tetragonal Co6 Pd9 Rh4 Sn1 (space group #123)
functional: r²SCAN
bulk modulus: 192 GPa

orthorhombic Cd1 Cs1 Nd1 Te3 (space group #63)
functional: r²SCAN+rVV10
bulk modulus: 21 GPa